First-principles data

the gas-phase protolysis Sc(MeCp)3 + CH3OH → Sc(CH3O)(MeCp)2 + MeCpH, MeCpH: 1-methylcyclopentadiene by transition-state theory with Eckart tunneling on ωB97M-V//ωB97X-D3(BJ) (remark: this method missed its lab check on rates; overstated, as the saddle lies below the reactants) -> decadic logarithm of the fraction of reactive collisions in the infinite-pressure limit at 100 °C -1.9, decadic logarithm of the fraction of reactive collisions in the infinite-pressure limit at 200 °C -2.7, decadic logarithm of the fraction of reactive collisions in the infinite-pressure limit at 300 °C -3.1, decadic logarithm of the fraction of reactive collisions in the infinite-pressure limit at 400 °C -3.4
gas-phase CH₃CH₂I activation by Pt(CH₂CHCH₂)₂ through oxidative addition to yield Pt(CH₂CHCH₂)₂(C₂H₅)I by transition-state theory with Eckart tunneling on ωB97M-V//ωB97X-D3(BJ) (remark: this method missed its lab check on rates; may be far slower at low pressure; backside and radical paths weren't searched) -> decadic logarithm of the fraction of reactive collisions in the infinite-pressure limit at 100 °C -23.3, decadic logarithm of the fraction of reactive collisions in the infinite-pressure limit at 200 °C -19.4, decadic logarithm of the fraction of reactive collisions in the infinite-pressure limit at 300 °C -16.9, decadic logarithm of the fraction of reactive collisions in the infinite-pressure limit at 400 °C -15.1
gas-phase abstraction Ni(Me-amd)2 + OH → Ni(CH3NC(CH2)NCH3)(Me-amd) + H2O, Me-amd: N,N'-dimethylacetamidinate by transition-state theory with Eckart tunneling on ωB97M-V//ωB97X-D3(BJ) (remark: not checked against measurements; overstated, as the saddle lies below the reactants) -> decadic logarithm of the fraction of reactive collisions in the infinite-pressure limit at 100 °C 0.0, decadic logarithm of the fraction of reactive collisions in the infinite-pressure limit at 200 °C -0.1, decadic logarithm of the fraction of reactive collisions in the infinite-pressure limit at 300 °C -0.4, decadic logarithm of the fraction of reactive collisions in the infinite-pressure limit at 400 °C -0.9
the gas-phase protolysis Pt(MeCp)(CH3)3 + CH3SH → Pt(CH3S)(CH3)3 + MeCpH, MeCpH: 1-methylcyclopentadiene by transition-state theory with Eckart tunneling on ωB97M-V//ωB97X-D3(BJ) (remark: this method missed its lab check on rates; part of the path wasn't followed, so the barrier may be higher) -> decadic logarithm of the fraction of reactive collisions in the infinite-pressure limit at 100 °C -13.8, decadic logarithm of the fraction of reactive collisions in the infinite-pressure limit at 200 °C -12.1, decadic logarithm of the fraction of reactive collisions in the infinite-pressure limit at 300 °C -11.0, decadic logarithm of the fraction of reactive collisions in the infinite-pressure limit at 400 °C -10.2
the gas-phase silylation HfI4 + SiHCl3 → Hf(SiCl3)I3 + HI by transition-state theory with Eckart tunneling on ωB97M-V//ωB97X-D3(BJ) (remark: not checked against measurements) -> decadic logarithm of the fraction of reactive collisions in the infinite-pressure limit at 100 °C -30.7, decadic logarithm of the fraction of reactive collisions in the infinite-pressure limit at 200 °C -25.3, decadic logarithm of the fraction of reactive collisions in the infinite-pressure limit at 300 °C -21.8, decadic logarithm of the fraction of reactive collisions in the infinite-pressure limit at 400 °C -19.3
gas-phase abstraction pathway from Ta(CH₃)₃Cl₂ + O to Ta(CH₂)(CH₃)₂Cl₂ + OH by transition-state theory with Eckart tunneling on ωB97M-V//ωB97X-D3(BJ) (remark: not checked against measurements; in ωB97M-V at 300 °C it's limited by collisions, so only an upper bound; overstated, as the saddle lies below the reactants; the pair may be trapped as a complex) -> decadic logarithm of the fraction of reactive collisions in the infinite-pressure limit at 100 °C 0.0, decadic logarithm of the fraction of reactive collisions in the infinite-pressure limit at 200 °C 0.0, decadic logarithm of the fraction of reactive collisions in the infinite-pressure limit at 300 °C 0.0, decadic logarithm of the fraction of reactive collisions in the infinite-pressure limit at 400 °C 0.0
homogeneous gas-phase protolytic reaction between Ti(CH₃)Cl₃ and HI producing Ti(CH₃)Cl₂I and HCl by transition-state theory with Eckart tunneling on ωB97M-V//ωB97X-D3(BJ) (remark: this method missed its lab check on rates) -> decadic logarithm of the fraction of reactive collisions in the infinite-pressure limit at 100 °C -12.7, decadic logarithm of the fraction of reactive collisions in the infinite-pressure limit at 200 °C -10.8, decadic logarithm of the fraction of reactive collisions in the infinite-pressure limit at 300 °C -9.5, decadic logarithm of the fraction of reactive collisions in the infinite-pressure limit at 400 °C -8.5
homogeneous gas-phase protolytic reaction between Al(CH₃)₂(NH₂) and NH₃ producing Al(CH₃)(NH₂)₂ and CH₄ by transition-state theory with Eckart tunneling on ωB97M-V//ωB97X-D3(BJ) (remark: this method missed its lab check on rates) -> decadic logarithm of the fraction of reactive collisions in the infinite-pressure limit at 100 °C -9.0, decadic logarithm of the fraction of reactive collisions in the infinite-pressure limit at 200 °C -8.0, decadic logarithm of the fraction of reactive collisions in the infinite-pressure limit at 300 °C -7.2, decadic logarithm of the fraction of reactive collisions in the infinite-pressure limit at 400 °C -6.7
oxidative addition of CH₃OH to Rh(C₂H₄)(acac) in the gas phase, giving RhH(C₂H₄)(CH₃O)(acac), acac: acetylacetonate by transition-state theory with Eckart tunneling on ωB97M-V//ωB97X-D3(BJ) (remark: this method missed its lab check on rates; may be far slower at low pressure) -> decadic logarithm of the fraction of reactive collisions in the infinite-pressure limit at 100 °C -7.6, decadic logarithm of the fraction of reactive collisions in the infinite-pressure limit at 200 °C -7.2, decadic logarithm of the fraction of reactive collisions in the infinite-pressure limit at 300 °C -6.9, decadic logarithm of the fraction of reactive collisions in the infinite-pressure limit at 400 °C -6.7
gas-phase formation of B(CH₂CH₃)₃ and Zn(C₂H₅)Cl from BCl(CH₂CH₃)₂ and Zn(C₂H₅)₂ via ligand exchange by transition-state theory with Eckart tunneling on ωB97M-V//ωB97X-D3(BJ) (remark: not checked against measurements; overstated, as the saddle lies below the reactants) -> decadic logarithm of the fraction of reactive collisions in the infinite-pressure limit at 100 °C -7.7, decadic logarithm of the fraction of reactive collisions in the infinite-pressure limit at 200 °C -7.5, decadic logarithm of the fraction of reactive collisions in the infinite-pressure limit at 300 °C -7.4, decadic logarithm of the fraction of reactive collisions in the infinite-pressure limit at 400 °C -7.3
gas-phase silylation reaction SiF₄ + Si₂Cl₆ → SiCl₃SiF₃ + SiCl₃F by transition-state theory with Eckart tunneling on ωB97M-V//ωB97X-D3(BJ) (remark: not checked against measurements) -> decadic logarithm of the fraction of reactive collisions in the infinite-pressure limit at 100 °C -46.0, decadic logarithm of the fraction of reactive collisions in the infinite-pressure limit at 200 °C -37.4, decadic logarithm of the fraction of reactive collisions in the infinite-pressure limit at 300 °C -31.7, decadic logarithm of the fraction of reactive collisions in the infinite-pressure limit at 400 °C -27.7
gas-phase abstraction pathway from Ga(C₂H₅)₃ + Br to Ga(C₂H₄)(C₂H₅)₂ + HBr by transition-state theory with Eckart tunneling on ωB97M-V//ωB97X-D3(BJ) (remark: the pair may be trapped as a complex) -> decadic logarithm of the fraction of reactive collisions in the infinite-pressure limit at 100 °C -4.4, decadic logarithm of the fraction of reactive collisions in the infinite-pressure limit at 200 °C -4.0, decadic logarithm of the fraction of reactive collisions in the infinite-pressure limit at 300 °C -3.7, decadic logarithm of the fraction of reactive collisions in the infinite-pressure limit at 400 °C -3.5
gas-phase oxidative addition Rh(C2H4)Cp + HF → RhH(C2H4)CpF by transition-state theory with Eckart tunneling on ωB97M-V//ωB97X-D3(BJ) (remark: this method missed its lab check on rates; may be far slower at low pressure) -> decadic logarithm of the fraction of reactive collisions in the infinite-pressure limit at 100 °C -7.2, decadic logarithm of the fraction of reactive collisions in the infinite-pressure limit at 200 °C -6.5, decadic logarithm of the fraction of reactive collisions in the infinite-pressure limit at 300 °C -6.1, decadic logarithm of the fraction of reactive collisions in the infinite-pressure limit at 400 °C -5.7
homogeneous gas-phase protolytic reaction between Si(CH₃)₂(NH₂)₂ and NH₃ producing Si(CH₃)(NH₂)₃ and CH₄ by transition-state theory with Eckart tunneling on ωB97M-V//ωB97X-D3(BJ) (remark: this method missed its lab check on rates) -> decadic logarithm of the fraction of reactive collisions in the infinite-pressure limit at 100 °C -29.8, decadic logarithm of the fraction of reactive collisions in the infinite-pressure limit at 200 °C -24.7, decadic logarithm of the fraction of reactive collisions in the infinite-pressure limit at 300 °C -21.3, decadic logarithm of the fraction of reactive collisions in the infinite-pressure limit at 400 °C -18.9
gas-phase formation of Rh(CH₂CHCH₂)₂(C₂H₅) and Zn(CH₂CHCH₂)(C₂H₅) from Rh(CH₂CHCH₂)₃ and Zn(C₂H₅)₂ via ligand exchange by transition-state theory with Eckart tunneling on ωB97M-V//ωB97X-D3(BJ) (remark: not checked against measurements; part of the path wasn't followed, so the barrier may be higher; a lower saddle may exist) -> decadic logarithm of the fraction of reactive collisions in the infinite-pressure limit at 100 °C -12.2, decadic logarithm of the fraction of reactive collisions in the infinite-pressure limit at 200 °C -11.2, decadic logarithm of the fraction of reactive collisions in the infinite-pressure limit at 300 °C -10.5, decadic logarithm of the fraction of reactive collisions in the infinite-pressure limit at 400 °C -10.0
gas-phase oxidative addition CuCp + HCl → CuHCpCl by transition-state theory with Eckart tunneling on ωB97M-V//ωB97X-D3(BJ) (remark: this method missed its lab check on rates; needs a change of spin, so may be far slower; may be far slower at low pressure; a path in another spin may be far faster) -> log10 reaction probability per collision (100 °C, triplet channel, high-pressure limit) -24.3, log10 reaction probability per collision (200 °C, triplet channel, high-pressure limit) -19.7, log10 reaction probability per collision (300 °C, triplet channel, high-pressure limit) -16.6, log10 reaction probability per collision (400 °C, triplet channel, high-pressure limit) -14.5
homogeneous gas-phase protolytic reaction between BBr₂NH₂ and NH₃ producing BBr(NH₂)₂ and HBr by transition-state theory with Eckart tunneling on ωB97M-V//ωB97X-D3(BJ) (remark: this method missed its lab check on rates) -> decadic logarithm of the fraction of reactive collisions in the infinite-pressure limit at 100 °C -6.1, decadic logarithm of the fraction of reactive collisions in the infinite-pressure limit at 200 °C -5.7, decadic logarithm of the fraction of reactive collisions in the infinite-pressure limit at 300 °C -5.5, decadic logarithm of the fraction of reactive collisions in the infinite-pressure limit at 400 °C -5.3
the gas-phase ligand exchange Hf(N(CH3)2)3Cp + AlH3 → HfH(N(CH3)2)3 + AlH2Cp by transition-state theory with Eckart tunneling on ωB97M-V//ωB97X-D3(BJ) (remark: not checked against measurements; in ωB97M-V at 300 °C it's limited by the products' separation, so only an upper bound; overstated, as the saddle lies below the reactants; the pair may be trapped as a complex) -> decadic logarithm of the fraction of reactive collisions in the infinite-pressure limit at 100 °C -10.5, decadic logarithm of the fraction of reactive collisions in the infinite-pressure limit at 200 °C -7.9, decadic logarithm of the fraction of reactive collisions in the infinite-pressure limit at 300 °C -6.2, decadic logarithm of the fraction of reactive collisions in the infinite-pressure limit at 400 °C -5.1
the gas-phase ligand exchange MoF5 + BCl3 → MoClF4 + BCl2F by transition-state theory with Eckart tunneling on ωB97M-V//ωB97X-D3(BJ) (remark: not checked against measurements; overstated, as the saddle lies below the reactants) -> decadic logarithm of the fraction of reactive collisions in the infinite-pressure limit at 100 °C -3.4, decadic logarithm of the fraction of reactive collisions in the infinite-pressure limit at 200 °C -3.9, decadic logarithm of the fraction of reactive collisions in the infinite-pressure limit at 300 °C -4.2, decadic logarithm of the fraction of reactive collisions in the infinite-pressure limit at 400 °C -4.3
gas-phase H₂S activation by Mo(CO)₅ through oxidative addition to yield MoH(SH)(CO)₅ by transition-state theory with Eckart tunneling on ωB97M-V//ωB97X-D3(BJ) (remark: this method missed its lab check on rates; overstated, as the saddle lies below the reactants; may be far slower at low pressure) -> decadic logarithm of the fraction of reactive collisions in the infinite-pressure limit at 100 °C -3.6, decadic logarithm of the fraction of reactive collisions in the infinite-pressure limit at 200 °C -3.6, decadic logarithm of the fraction of reactive collisions in the infinite-pressure limit at 300 °C -3.6, decadic logarithm of the fraction of reactive collisions in the infinite-pressure limit at 400 °C -3.5
gas-phase abstraction Pt(MeCp)(CH3)3 + CF3 → Pt(MeCp)(CH2)(CH3)2 + CHF3 by transition-state theory with Eckart tunneling on ωB97M-V//ωB97X-D3(BJ) (remark: not checked against measurements) -> decadic logarithm of the fraction of reactive collisions in the infinite-pressure limit at 100 °C -7.4, decadic logarithm of the fraction of reactive collisions in the infinite-pressure limit at 200 °C -7.1, decadic logarithm of the fraction of reactive collisions in the infinite-pressure limit at 300 °C -6.8, decadic logarithm of the fraction of reactive collisions in the infinite-pressure limit at 400 °C -6.6
gas-phase addition Mo((CH3)3CN)2(N(CH3)2)2 + SiH4 → MoH(SiH3NC(CH3)3)((CH3)3CN)(N(CH3)2)2 by transition-state theory with Eckart tunneling on ωB97M-V//ωB97X-D3(BJ) (remark: not checked against measurements; part of the path wasn't followed, so the barrier may be higher; may be far slower at low pressure) -> decadic logarithm of the fraction of reactive collisions in the infinite-pressure limit at 100 °C -17.3, decadic logarithm of the fraction of reactive collisions in the infinite-pressure limit at 200 °C -14.9, decadic logarithm of the fraction of reactive collisions in the infinite-pressure limit at 300 °C -13.3, decadic logarithm of the fraction of reactive collisions in the infinite-pressure limit at 400 °C -12.2
the gas-phase ligand exchange Ru(CH2CHCH2)2(cod) + AlCl3 → Ru(CH2CHCH2)(cod)Cl + Al(CH2CHCH2)Cl2, cod: 1,5-cyclooctadiene by transition-state theory with Eckart tunneling on ωB97M-V//ωB97X-D3(BJ) (remark: not checked against measurements; in ωB97M-V at 300 °C it's limited by the products' separation, so only an upper bound) -> decadic logarithm of the fraction of reactive collisions in the infinite-pressure limit at 100 °C -14.6, decadic logarithm of the fraction of reactive collisions in the infinite-pressure limit at 200 °C -11.0, decadic logarithm of the fraction of reactive collisions in the infinite-pressure limit at 300 °C -8.6, decadic logarithm of the fraction of reactive collisions in the infinite-pressure limit at 400 °C -7.1
gas-phase oxidative addition Ru(acac)2(CO) + CH3CH2I → Ru(C2H5)(acac)2I(CO), acac: acetylacetonate by transition-state theory with Eckart tunneling on ωB97M-V//ωB97X-D3(BJ) (remark: this method missed its lab check on rates; part of the path wasn't followed, so the barrier may be higher; may be far slower at low pressure; backside and radical paths weren't searched) -> decadic logarithm of the fraction of reactive collisions in the infinite-pressure limit at 100 °C -18.4, decadic logarithm of the fraction of reactive collisions in the infinite-pressure limit at 200 °C -15.8, decadic logarithm of the fraction of reactive collisions in the infinite-pressure limit at 300 °C -14.1, decadic logarithm of the fraction of reactive collisions in the infinite-pressure limit at 400 °C -12.9